First-principles data

Formula & Symmetry & Case & Functional & Remark & Heat of formation [eV per atom] \\
\hline
tetragonal Ru5V4Sc & P4/mmm & - & DFT-HSE06 & doubtful: it includes the strain energy of another functional's geometry & -0.5 \\
trigonal GeSeO & P3_1 & - & OFR2 & - & -0.8 \\
orthorhombic Mg2SbPO6 & Cmcm & - & SOGGA11 & - & -2.0 \\
tetragonal NiPtCoFe & I-4m2 & - & r²SCAN+rVV10 & doubtful: it includes the strain energy of another functional's geometry & -0.2 \\
monoclinic Ga2InTe2Se & Cm & two-dimensional structure, 1-layer slab & PBEsol+D3 & doubtful: it includes the strain energy of another functional's geometry & -0.3 \\
monoclinic Sc5GeSe5 & C2/m & - & DFT-PBEsol & - & -1.6 \\
triclinic CuGd3O6 & P-1 & - & DFT-r2SCAN & - & -3.0 \\
monoclinic Al6Ag5 & C2/m & - & PET-OMat-S (machine-learned potential) & - & 0.0 \\